{"formula": "CdZn3S3Se", "sg": "P3m1, no. 156", "case": "Mg substituting for Cd (next to 4 S), 1 of 8 replaced", "xc": "DFT-PBEsol", "substitution energy [eV]": -1.63}
{"formula": "NbPt2Pd6", "sg": "C2/m, no. 12", "xc": "PET-OMAD-S (machine-learned potential)", "lowest optical phonon at the zone centre (negative if imaginary) [cm⁻¹]": 106.1}
{"formula": "Ga2SeS", "sg": "Cm, no. 8", "case": "neutral Ga on the Se site (site 2 of 3), 36-atom supercell, referenced to the pure elements", "xc": "optB88-vdW", "remark": "doubtful: it includes the strain energy of another functional's geometry", "defect formation energy [eV]": 2.92}
{"formula": "IrNiSe4", "sg": "C2/m, no. 12", "case": "atomically thin sheet, 1L nanosheet", "xc": "PBEsol+DMFT", "largest lasting moment of a d shell in the paramagnet [μB]": 0.017, "largest instantaneous moment of a d shell [μB]": 1.080, "mass enhancement of the quasiparticles": 1.018}
{"formula": "2H-SnS2", "sg": "P-3m1", "case": "Ta substituting for Sn, 1 in 9", "xc": "HSE06+D3(BJ)", "calculated gap between filled and empty levels [eV]": 0.000, "largest spin moment on one atom [μB]": 0.432}
{"formula": "MgCd2Zn5O8", "sg": "Pm, no. 6", "case": "neutral Cd-site vacancy (site 1 of 2), 32-atom supercell, referenced to the pure elements", "xc": "optPBE-vdW", "remark": "doubtful: it includes the strain energy of another functional's geometry", "defect formation energy [eV]": 4.16}
{"formula": "Y3Sc2Al2N7", "sg": "C2/m, no. 12", "case": "As substituting for N (next to 3 Al and 3 Y), 1 of 21 replaced", "xc": "DFT-r2SCAN", "remark": "doubtful: it includes the strain energy of another functional's geometry", "substitution energy [eV]": 3.00}
{"formula": "InN", "sg": "F-43m", "case": "Rh substituting for In, 1 in 16", "xc": "DFT-PBEsol", "remark": "doubtful", "net spin moment of the cell [μB]": 0.593, "largest spin moment on one atom [μB]": 0.213}
{"formula": "Ta3WS6Te2", "sg": "P1, no. 1", "xc": "r²SCAN+D3(BJ)", "density of states within about 0.4 eV of the Fermi level [states/eV per atom]": 0.483}
{"formula": "Hf2TiSnZn2N2", "sg": "Amm2, no. 38", "xc": "DFT-r2SCAN", "density [g/cm³]": 9.469, "mean distance to the nearest neighbour [Å]": 2.254, "lattice constant a [Å]": 4.291, "lattice constant b [Å]": 3.196, "lattice constant c [Å]": 17.45, "mean distance from Ti to its 4 nearest neighbours [Å]": 2.161}
{"formula": "Sr2RuGa3", "sg": "P63/mmc, no. 194", "case": "neutral Sr-site vacancy, 36-atom supercell, referenced to the pure elements", "xc": "SevenNet-0 (machine-learned potential)", "defect formation energy [eV]": 0.90}
{"formula": "KBa2BiO", "sg": "P4/mmm", "case": "neutral Bi vacancy, 40-atom cell, from the pure elements", "xc": "DFT-r2SCAN", "defect formation energy [eV]": 3.83}
{"formula": "SrCa2Pd2", "sg": "P4/mbm", "case": "neutral Pd vacancy, 30-atom cell, from the pure elements", "xc": "WC", "remark": "doubtful: it includes the strain energy of another functional's geometry", "defect formation energy [eV]": 1.51}
{"formula": "LaYAg2", "sg": "Fm-3m, no. 225", "case": "(110) face, 10.4 Å thick film", "xc": "DFT-HSE06", "calculated band gap [eV]": 0.00}
{"formula": "Fe2Rh6B", "sg": "Fm-3m, no. 225", "case": "(111) face, 13.4 Å thick film", "xc": "DFT-r2SCAN", "density of states within about 0.2 eV of the Fermi level [states/eV per atom]": 0.724, "spin polarisation near the Fermi level [%]": 6.15, "largest spin moment on one atom [μB]": 3.566}
{"formula": "K4Ag2SbBi", "sg": "Amm2, no. 38", "case": "neutral K-site vacancy (site 2 of 2), 32-atom supercell", "xc": "DD-PBE0", "calculated widest gap near the Fermi level [eV]": 1.114, "largest spin moment on one atom [μB]": 0.079}
{"formula": "GeO (germanium monoxide)", "sg": "Pmn21, no. 31", "xc": "SevenNet-0 (machine-learned potential)", "remark": "doubtful: it includes the strain energy of another functional's geometry", "energy of formation [eV/atom]": -1.18, "experiment": "GeO (phase not stated): formation enthalpy = -262 kJ/mol (298 K)"}
{"formula": "orthorhombic europium(II) iodide", "sg": "Pbca, no. 61", "case": "Se substituting for I (3-fold site), 1 of 16 replaced", "xc": "DFT-PBEsol", "lattice constant a [Å]": 7.656, "lattice constant b [Å]": 14.64, "lattice constant c [Å]": 8.024, "mean distance from the doped site to its 3 nearest neighbours [Å]": 2.850, "change in volume per atom [%]": -2.108}
{"formula": "BaMg2P2", "sg": "I4/mmm", "case": "Si substituting for P, 1 in 18", "xc": "PET-OMat-S (machine-learned potential)", "substitution energy [eV]": 2.29}
{"formula": "CaPd2Sb", "sg": "Pnma", "xc": "OFR2", "density of states within about 0.4 eV of the Fermi level [states/eV per atom]": 0.326}
{"formula": "MgPd6Zn5", "sg": "Cmmm, no. 65", "case": "neutral Zn-site vacancy (site 2 of 3), 36-atom supercell, referenced to the pure elements", "xc": "DFT-PBEsol", "defect formation energy [eV]": 1.86}
{"formula": "CdZn2Se2Te", "sg": "P3m1", "xc": "DFT-PBEsol", "remark": "without LO-TO splitting", "top optical phonon [cm-1]": 224}
{"formula": "YHOSe", "sg": "P21/m, no. 11", "case": "(010) face, 5.9 Å thick film", "xc": "DFT-HSE06", "calculated smallest direct gap [eV]": 3.477}
{"formula": "bandylite (H4CuBO4Cl)", "xc": "DFT-r2SCAN", "largest spin moment on one atom [μB]": 0.749}